- single H2O inserted into amorphous In-Ga-Zn oxide (1:1:2 cation ratio) as an intact molecule or an OH pair, at a site beside a void where it rests at charge 0 as two hydroxyls, with O bonded to Ga at 1.91 Å, In at 2.13 Å, and O bonded to Zn at 1.98 Å, In at 2.21 Å: HISS (remark: a learned potential made the glass; not checked against measurements, and a related check on crystals missed; one site in one model; includes a lasting rearrangement of the glass) energy of the dissociated state (two OH groups) relative to the molecular state -0.30 eV
- bare alpha-Al₂O₃ (0001), surface Al atom (bonded to 3 O, and to Cl of the adsorbate; 0.5 Å above the adsorbate-free surface's top heavy atom) beside reacted Cl2 (split into Cl (on O) and Cl (on Al)), surface coverage 0.73 nm⁻²: r2SCAN ΔSCF on r2SCAN+rVV10 geometries (remark: its lab check passed, but had no case like this; other products may be lower) aluminum 2p3/2 core-electron binding energy shift (ΔCEBE) from the same level in the substrate -0.92 eV, initial-state contribution to the substrate-referenced aluminum 2p3/2 binding-energy shift -1.26 eV, core-hole screening contribution to the Al 2p3/2 BE shift relative to the substrate signal 0.34 eV